{"compound": "monoclinic Rb2WO4", "space_group": "C2/m", "method": "r²SCAN+rVV10", "modulus of rigidity [GPa]": 10, "Young's modulus (Y) [GPa]": 28}
{"compound": "CuPt-ordered GaAlAs2", "space_group": "R3m", "method": "DFT-r2SCAN", "modulus of rigidity [GPa]": 46, "Young's modulus (Y) [GPa]": 115}
{"compound": "rhombohedral Bi(N3)3", "space_group": "R-3", "method": "r²SCAN+rVV10", "modulus of rigidity [GPa]": 14, "Young's modulus (Y) [GPa]": 36}
{"compound": "Co8Ni3", "space_group": "C2/m", "method": "DFT-r2SCAN", "modulus of rigidity [GPa]": 99, "Young's modulus (Y) [GPa]": 257}
{"compound": "orthorhombic Rb2Pb2Te3", "space_group": "Pnma", "method": "r²SCAN+rVV10", "modulus of rigidity [GPa]": 10, "Young's modulus (Y) [GPa]": 25}
{"compound": "hexagonal TaRu7", "space_group": "P-6m2", "method": "DFT-r2SCAN", "modulus of rigidity [GPa]": 162, "Young's modulus (Y) [GPa]": 415}
{"compound": "triclinic KAg7Cd4Ge4S16", "space_group": "P1", "method": "DFT-r2SCAN", "modulus of rigidity [GPa]": 13, "Young's modulus (Y) [GPa]": 35}
{"compound": "Ho5TeS4", "space_group": "R-3m", "method": "DFT-r2SCAN", "modulus of rigidity [GPa]": 46, "Young's modulus (Y) [GPa]": 119}
{"compound": "monoclinic AuAs2", "space_group": "C2/c", "method": "DFT-r2SCAN", "modulus of rigidity [GPa]": 23, "Young's modulus (Y) [GPa]": 61}
{"compound": "Mg16Co15InGe16", "space_group": "I-42m", "method": "DFT-r2SCAN", "modulus of rigidity [GPa]": 50, "Young's modulus (Y) [GPa]": 125}
{"compound": "orthorhombic TmRh4Ge2", "space_group": "Pnma", "method": "DFT-r2SCAN", "modulus of rigidity [GPa]": 66, "Young's modulus (Y) [GPa]": 179}
{"compound": "Lu2MnS4", "space_group": "Fd-3m", "method": "DFT-r2SCAN", "modulus of rigidity [GPa]": 29, "Young's modulus (Y) [GPa]": 76}
{"compound": "monoclinic Bi2Mn13Al4Si2O28", "space_group": "C2/m", "method": "r²SCAN+U", "modulus of rigidity [GPa]": 54, "Young's modulus (Y) [GPa]": 144}
{"compound": "Sc2GeTe", "space_group": "R-3m", "method": "DFT-r2SCAN", "modulus of rigidity [GPa]": 45, "Young's modulus (Y) [GPa]": 113}
{"compound": "rhombohedral GeV16Si7O56", "space_group": "R-3", "method": "DFT-r2SCAN", "modulus of rigidity [GPa]": 50, "Young's modulus (Y) [GPa]": 120}
{"compound": "alpha-NaFeO2-type KBiSe2", "method": "DFT-r2SCAN", "modulus of rigidity [GPa]": 22, "Young's modulus (Y) [GPa]": 54}
{"compound": "TaZn2Al", "space_group": "P4/mmm", "method": "DFT-r2SCAN", "modulus of rigidity [GPa]": 95, "Young's modulus (Y) [GPa]": 234}
{"compound": "orthorhombic Ti3CBi", "space_group": "Cmcm", "method": "r²SCAN+rVV10", "modulus of rigidity [GPa]": 60, "Young's modulus (Y) [GPa]": 156}
{"compound": "orthorhombic TbRuCu", "space_group": "Imma", "method": "DFT-r2SCAN", "modulus of rigidity [GPa]": 47, "Young's modulus (Y) [GPa]": 127}
{"compound": "filled skutterudite NdFe4P12", "method": "r²SCAN+rVV10", "modulus of rigidity [GPa]": 131, "Young's modulus (Y) [GPa]": 313}
{"compound": "orthorhombic ZrMnGe", "space_group": "Pnma", "method": "DFT-r2SCAN", "modulus of rigidity [GPa]": 85, "Young's modulus (Y) [GPa]": 207}
{"compound": "rhombohedral Nb7Zn6", "space_group": "R-3m", "method": "DFT-r2SCAN", "modulus of rigidity [GPa]": 88, "Young's modulus (Y) [GPa]": 224}
{"compound": "Mn7InN2", "space_group": "P4/mmm", "method": "r²SCAN+rVV10", "modulus of rigidity [GPa]": 74, "Young's modulus (Y) [GPa]": 182}
{"compound": "trigonal PrIrCl", "space_group": "P-3m1", "method": "r²SCAN+rVV10", "modulus of rigidity [GPa]": 18, "Young's modulus (Y) [GPa]": 48}